## amorphous indium tin oxide (In:Sn = 9:1 in atomic ratio) with interstitial hydrogen, 153-atom supercell, sample 6, E_F at the CBM, referenced to ½H2
DFT-r2SCAN results
remark: a learned potential made the glass; not checked against measurements
formation energy at the most stable site (charge +1): -1.98 eV
formation energy at the most stable site (charge -1, counting only the hydride at -1): 1.40 eV

## Si GB diffusion in bcc W (along the Σ3(111)[1-10] STGB)
DFT-r2SCAN results
remark: this method missed its lab check
activation energy including any defect formation (along [1-10]): 2.43 eV
activation energy including any defect formation (along [11-2]): 2.43 eV
activation energy in the easiest direction minus the bulk's: -2.83 eV
activation energy in the easiest direction minus the bulk's, plus the segregation energy: -4.47 eV

## hydroxylated hexagonal-phase La2O3 (0001) (OH coverage = 10.0 nm⁻²), reaction O-H* + ZrCp(NMe2)3 → O-Zr(C5H5)(NMe2)2* + HNMe2 (first ligand exchange), in-plane supercell area 1.20 nm²
r2SCAN+rVV10 results
remark: this method missed its lab check on barriers; the path ends above the lowest product, and the step's own rise may be far lower
overall barrier (largest rise from any state to a later one, desorption included): 0.54 eV

## zinc-blende ZnS (space group F-43m), Na on Zn's site next to Na on Zn's site, charge 0, atom: Na with 4 S at 2.60 to 2.73 Å, part of the defect
PBEsol ΔSCF on r2SCAN geometries results
remark: such values missed their lab check, which had only other elements
core-level Na 1s binding-energy shift (relative to Na on Zn's site at charge -1): 1.34 eV

## reaction Cu(P(CH3)3)(Cp)* → Cu(Cp)* + P(CH3)3* on Al/Cu-terminated θ-CuAl2(101)
harmonic transition-state theory on optB88-vdW//rev-vdW-DF2 results
remark: the same calculation in rev-vdW-DF2 missed its lab check on barriers
log10 of the backward rate constant in s⁻¹ (300 °C, per site at unit coverages): 3.1
log10 of the reaction probability per collision from the gas (300 °C): 0.0

## amorphous InGaZnO4 of low density (5.24 g/cm³), O atom (of those within 4 Å) whose 1s level changes most at an O vacancy holding one H (charge -1; with two electrons trapped on metals)
HSE06 ΔSCF on r2SCAN geometries results
remark: not checked against measurements; a learned potential made the glass; without the cell's charged background, about 0.2 eV higher per unit of positive charge; some sites may ionize in a larger cell; some sites include a lasting rearrangement of the glass; most sites are probably less stable than at charge +1
core-level O 1s binding-energy shift (relative to its element's mean in the defect-free film, mean over 30 sites): -0.24 eV
core-level O 1s binding-energy shift (relative to its element's mean in the defect-free film, lowest of 30 sites): -1.12 eV
core-level O 1s binding-energy shift (relative to its element's mean in the defect-free film, highest of 30 sites): 0.82 eV
core-level O 1s binding-energy shift (relative to its element's mean in the defect-free film, mean over the 3 sites where it's bonded to 1 Ga and 2 Zn): 0.13 eV
core-level O 1s binding-energy shift (relative to its element's mean in the defect-free film, mean over the 4 sites where it's bonded to 2 In and 1 Ga): -0.11 eV

## indium zinc oxide (amorphous, 5 In per 1 Zn), In atom (bonded to 5 O; to 6 O without the defect; 2.53 Å from the defect) at an O vacancy holding one H (charge +1; as H on metal; the missing O was bonded to 4 In; nearest metals In at 2.0 Å, In at 2.4 Å, In at 2.5 Å, In at 2.7 Å and Zn at 3.1 Å)
LAK on r2SCAN geometries results
remark: such values missed their lab check, which had only other elements; a learned potential made the glass
quadrupole coupling C_Q of ¹¹⁵In: 334 MHz

## baddeleyite-type HfO2, titanium replacing hafnium adjacent to magnesium replacing hafnium (TiHf–MgHf), charge -1, spin 1/2, about C1 symmetry, nucleus: O with 2 Hf at 2.01 to 2.02 Å and 1 Mg at 2.09 Å, 2.7 Å from the atom with the most spin
DFT-HSE06 results
remark: this charge is never the stable one
isotropic ¹⁷O hyperfine coupling a: -7.56 MHz
axial ¹⁷O hyperfine coupling b (A∥ = a + 2b): -7.59 MHz
quadrupole coupling eQVzz/h of ¹⁷O: 1.23 MHz
field-gradient asymmetry η: 0.19
net spin on the atom (in its Voronoi cell): 0.042 electrons
net s spin on the atom (in its PAW sphere): 0.001 electrons

## cubic Y2O3, tin replacing yttrium (SnY), 6-fold O-coordinated Y site, mean distance 2.28 Å, total magnetic moment 1 μB for q = 0 and 0 μB for q = -1
DD-r2SCAN results
remark: one charge is never the lowest (negative U); such barriers missed their lab check, and real ones can be far lower
Marcus capture barrier (electron capture at charge 0): 0.17 eV

## O_N substitutional at an N dangling-bond site with two Ga and one Al neighbour, near a Si3N4/polar-face Al0.25Ga0.75N interface, 1.0 Å deep in Al0.25Ga0.75N, interface 2, N-face (000-1) Al0.25Ga0.75N/Si3N4
DFT-r2SCAN results
remark: one site in one model; shallow levels aren't counted
stable charge across the gap of Al0.25Ga0.75N: 0.00 e

## amorphous In-Ga-Zn oxide (In:Ga:Zn = 2:3:1), O atom (bonded to 1 In and 2 Ga; 1.73 Å from the defect) at an O vacancy holding two H (charge +2; as one H on metal and a hydroxyl; the missing O was bonded to 1 In and 2 Ga; nearest metals Ga at 1.8 Å, In at 2.2 Å, Ga at 2.5 Å, Ga at 3.4 Å and Ga at 3.8 Å)
DFT-r2SCAN results
remark: not checked against measurements; a learned potential made the glass; without the cell's charged background, about 0.2 eV higher per unit of positive charge; with the core hole its sign may differ
initial-state O 1s binding-energy shift (relative to its element's mean in the defect-free film): 0.00 eV
initial-state O 1s binding-energy shift (relative to the same atom without the defect): 0.79 eV

## hydroxylated anatase TiO2(001), with 4.7 terminal OH per nm², Cl atom (bonded to Zr) of intact adsorbed ZrCl4, coverage 0.78 per nm²
r2SCAN ΔSCF on r2SCAN+rVV10 geometries results
remark: its lab check passed, but had no case like this; the real surface's full reconstruction is left out
core-level Cl 2p3/2 binding energy (from the vacuum level of the adsorbate-free surface, calibrated to one measured line): 203.17 eV

## amorphous In-Ga-Zn-O (In:Ga:Zn = 3:1:1), metal with a share of the trapped electrons at an O vacancy holding one H (charge -1; with two electrons trapped on metals)
r2SCAN ΔSCF results
remark: not checked against measurements; a learned potential made the glass; without the cell's charged background, about 0.2 eV higher per unit of positive charge; most sites may ionize in a larger cell; some sites include a lasting rearrangement of the glass; most sites are probably less stable than at charge +1
core-level Zn 2p binding-energy shift (relative to its element's mean in the defect-free film, mean over 5 sites where that is Zn): 0.06 eV
core-level Zn 2p binding-energy shift (relative to its element's mean in the defect-free film, lowest of 5 sites where that is Zn): -0.09 eV
core-level Zn 2p binding-energy shift (relative to its element's mean in the defect-free film, highest of 5 sites where that is Zn): 0.27 eV

## the reaction Al(iPr-amd)Cl* → Al(iPr-amd)* + Cl* on Al-terminated NiAl(100), iPr-amd: N,N'-diisopropylacetamidinate
harmonic transition-state theory on RPBE//rev-vdW-DF2 results
log10 of the forward rate constant in s⁻¹ (200 °C): 5.2
log10 of the forward rate constant in s⁻¹ (300 °C): 6.5
log10 of the forward rate constant in s⁻¹ (400 °C): 7.4
log10 of the backward rate constant in s⁻¹ (300 °C, per site at unit coverages): 7.5

## hydrogenated amorphous silicon, with 10% H (modelled as H12Si108), reaction Si-H + NH3 → Si-NH2 + H2 of one molecule with one Si-H bond, at one 1.5 Å bond picked for a low transition state, with the attacked Si bonded to H at 1.50, Si at 2.35, Si at 2.36 and Si at 2.38 Å, and the leaving H to 1 Si
r2SCAN+rVV10 results
remark: this method missed its lab check on reaction energies; a learned potential made the glass; some cells of the glass have a lower form
free energy of reaction (each gas at 1 bar, with the by-product removed to the gas, 25 °C): -0.44 eV
free energy of reaction (each gas at 1 bar, with the by-product removed to the gas, 400 °C): -0.35 eV
free energy of reaction (each gas at 1 bar, with the by-product removed to the gas, 900 °C): -0.28 eV

## isolated Cr atom on a single WS2 layer
r2SCAN+rVV10 results
remark: this method missed its lab check on metal adatoms
adsorption energy from the free atom (negative if bound): -1.039 eV

## S_N substitutional at an N dangling-bond site with two Al and one Ga neighbour, near a SiO2/polar-face Al0.25Ga0.75N interface, 1.0 Å deep in Al0.25Ga0.75N, interface 2, N-face (000-1) Al0.25Ga0.75N/SiO2
HISS results
remark: one site in one model; shallow levels aren't counted; the defect moves or rebonds away from this site
stable charge with the Fermi level at the VBM of Al0.25Ga0.75N: 2 e
stable charge with the Fermi level at the CBM of Al0.25Ga0.75N: 0.00 e

## ordered Hf0.5Zr0.5O2 (space group #7), yttrium replacing hafnium adjacent to gallium replacing hafnium (YHf–GaHf), polar orthorhombic phase, Hf and Zr in alternate (001) planes, charge -1, spin 1/2, about C1 symmetry, nucleus: Ga with 6 O at 1.95 to 2.10 Å, part of the defect, 1.95 Å from the atom with the most spin
r2SCAN on HSE06 geometries results
remark: a lower, rearranged state exists
net spin on the atom (in its Voronoi cell): -0.010 electrons

## clean Si(001)-2×1, strained by −1.5% in its plane, neutral As atom on Si's site, A_cell = 2.29 nm²
r2SCAN+rVV10 results
remark: a carrier lies partly on the slab's underside
mean length of the As atom's bonds to the host (in the top atomic layer): 2.41 Å
mean length of the As atom's bonds to the host (in the second atomic layer): 2.42 Å
mean length of the As atom's bonds to the host (in the third atomic layer (between the dimer rows)): 2.43 Å
mean length of the As atom's bonds to the host (in the third atomic layer (under a dimer row)): 2.38 Å
mean length of the As atom's bonds to the host (in the fourth atomic layer (between the dimer rows)): 2.43 Å
mean length of the As atom's bonds to the host (in the fourth atomic layer (under a dimer row)): 2.39 Å

## monolayer MoSe2 with an adsorbed Bi_4 cluster, without surface reaction
HSE06+D3(BJ)//r2SCAN+rVV10 results
remark: the same calculation in r2SCAN+rVV10 missed its lab check; the flat form isn't level
energy of the heaped or upright form less the flat-lying form: -1.51 eV

## solution-phase reaction HF + Se(GeH3)(GeH2OH) → SeH(GeH3) + GeH2F(OH) (solvent: water), 1 mol dm⁻³ in pure water, undissociated forms, no explicit solvent
ωB97M-V/SMD//B3LYP-D4 results
remark: checked against only a few measurements; the continuum hydrates HF too weakly
Gibbs energy of reaction at 25 °C: -15.8 kJ/mol
electronic energy of reaction: -3.0 kJ/mol

## OH on Ir(100), slab cell with a surface area of 1.19 nm²
RPBE//rev-vdW-DF2 results
mean formation energy per adsorbate (0.8 per nm², against H2O(g) and H2(g)): 0.09 eV
mean formation energy per adsorbate (5.0 per nm², against H2O(g) and H2(g)): -0.02 eV
mean formation energy per adsorbate (6.7 per nm², against H2O(g) and H2(g)): -0.03 eV
mean formation energy per adsorbate (11.8 per nm², against H2O(g) and H2(g)): 0.22 eV
mean formation energy per adsorbate (13.4 per nm², against H2O(g) and H2(g)): 0.32 eV
mean formation energy per adsorbate (14.3 per nm², against H2O(g) and H2(g)): 0.46 eV

## OH⁻-mediated Zr–O bond scission in the ZrO2 model cluster Zr(OH)3-OZr(OH)3 in water, 4 extra explicit H2O, [etchant] = 1 M, hydrolysis pathway
PBE0-D3(BJ)/SMD//B3LYP-D4 results
remark: this method missed its lab check; the change with temperature is unreliable; the metal has fewer neighbors than in many solids, so may react far more easily than its film; the metal may hold too few waters; ωB97M-V's barriers on metals are below measured ones; forms with a further bridge, which can be much lower, were left out
log10 of the Eyring rate per bond in s⁻¹ (80 °C, 1 mol/L of etchant): 7.4

## GaN (wurtzite), Mg content 8.33% and Ti content 8.33% of cation sites, (0001)-oriented film at 0% biaxial strain, single Ga40Mg4Ti4N48 special quasirandom structure, lowest unconstrained polarization-switching path found for 48 formula units
DFT-PBEsol results
remark: not checked against measurements
switching barrier: 96.9 meV per formula unit

## surface-bound Al(N(CH3)2)2(Me-amd) on CoAl(110) terminated by both aluminum and cobalt atoms, Me-amd: N,N'-dimethylacetamidinate
rev-vdW-DF2 results
remark: this method missed its lab check on binding energies
harmonic free energy of adsorption at 10 Pa (300 °C): -0.06 eV
harmonic free energy of adsorption at 10 Pa (400 °C): 0.30 eV

## H-passivated Si(100)-(2×1), each dimer atom bonded to one H, reaction Si-H* + Sb(NMe2)3 → Si-Sb(NMe2)2* + HNMe2 (ligand exchange on a hydrogen-ended surface), in-plane supercell area 1.18 nm²
HSE06-D3(BJ)//r2SCAN+rVV10 results
remark: not checked against measurements; includes a rearrangement after desorption
desorption energy of the gaseous product: -0.21 eV

## ordered Mg0.125Zn0.875Se (space group #216), arsenic replacing magnesium (AsMg), alloy with an ordered atomic arrangement
DD-RSH-CAM results
transition level above valence band (+2/+1): 0.69 eV
transition level below conduction band (+2/+1): 2.51 eV
transition level above valence band (+1/0): 2.19 eV
transition level below conduction band (+1/0): 1.01 eV
transition level above valence band (0/-1): 2.69 eV
transition level below conduction band (0/-1): 0.51 eV

## bixbyite In2O3, interstitial hydrogen atom adjacent to zinc replacing indium (H_i–Zn_In), In sublattice position coordinated by 6 O atoms, mean separation 2.19 Å, total spin magnetization 1 μB (charge state +1), 0 μB (charge state 0), metastable state of the +1 defect
DFT-HSE06 results
remark: from an extrapolated curve; such values missed their lab check
relaxation energy (charge +1, from the geometry of charge 0): 0.50 eV
Huang Rhys factor (charge +1, from the geometry of charge 0): 11

## amorphous In-Ga-Zn-O (In:Ga:Zn = 5:1:3), Zn atom (bonded to 4 O; 2.65 Å from the defect) at interstitial H (charge -1; as a hydroxyl; nearest metals Zn at 2.6 Å, In at 2.6 Å, Ga at 2.6 Å, Zn at 2.6 Å and Ga at 2.7 Å)
DFT-r2SCAN results
remark: not checked against measurements; a learned potential made the glass; it may ionize in a larger cell; metals trap two of the electrons, and in HSE06 such forms are almost never as stable as charge +1; includes a lasting rearrangement of the glass; without the cell's charged background, about 0.2 eV higher per unit of positive charge; with the core hole its sign may differ
initial-state Zn 1s binding-energy shift (relative to its element's mean in the defect-free film): 0.11 eV
initial-state Zn 1s binding-energy shift (relative to the same atom without the defect): -0.36 eV

## α-cristobalite SiO2(101) with 4.9 single silanols per nm², C atom (in a molecule with no bond to the surface; bonded to 3 H and C; one of 2 alike) of intact adsorbed SiH3(NEt2), coverage 0.61 per nm²
HSE06 ΔSCF on r2SCAN+rVV10 geometries results
remark: not checked against measurements
core-level C 1s binding-energy shift (relative to C bonded to 3 H and C in gaseous SiH3(NEt2)): -0.11 eV

## amorphous In-Ga-Zn oxide (In:Ga:Zn = 1:1:2), O atom (neighbours Ga at 1.87 Å (which has 3 O), Ga at 1.88 Å (4 O), In at 2.08 Å (4 O); 3.0 Å from the defect) at an O vacancy holding one H (charge 0; as H on metal; the missing O was bonded to 2 Ga and 1 Zn; nearest metals Ga at 1.5 Å, Zn at 2.0 Å, In at 3.0 Å, Zn at 3.2 Å and Zn at 3.3 Å)
DFT-r2SCAN results
remark: a learned potential made the glass; this form is never the stable one in HSE06
net s spin on the atom (in its PAW sphere): 0.009 electrons
net p spin on the atom (in its PAW sphere): 0.044 electrons

## reaction Rh(Me-amd)(CO)2(g) + O2(g) → Rh(s) + CH3NC(CH3)NCH2(g) + 2 CO2(g) + 1/2 H2(g), Me-amd: N,N'-dimethylacetamidinate
RPBE//rev-vdW-DF2 results
remark: this method missed its lab check, putting depositions too far uphill
electronic reaction energy: -3.72 eV
reaction free energy with each gas at 1 bar (200 °C): -4.61 eV
reaction free energy with each gas at 1 bar (300 °C): -4.77 eV
reaction free energy with each gas at 1 bar (400 °C): -4.93 eV